* Ni at the Σ9 (221)[1-10] symmetric tilt grain boundary in fcc Rh, substituting on the most compressed Rh site, one solute atom per 0.87 nm²: r²SCAN (remark: this method missed its lab check) segregation energy from a substitutional site in bulk Rh (negative if bound) -0.10 eV